| Formula | Case | Theory | Remark | Adsorption energy for molecular (undissociated) adsorption, negative if favourable [eV] |
|---|---|---|---|---|
| a-SiO2 (4.1 OH/nm²) | HfCl4 adsorbed on a full inhibitor layer of trimethoxy(propyl)silane (bound by Si(nPr)(OMe)3 + H* → SiC5H13O2* + CH4O; 2.8 per nm²), less one molecule per cell,, 1.45 nm² supercell | HSE06-D3(BJ)//r2SCAN+rVV10 | not checked against measurements; one patch of a glass that a learned potential made; the slab has a lower form | -1.35 |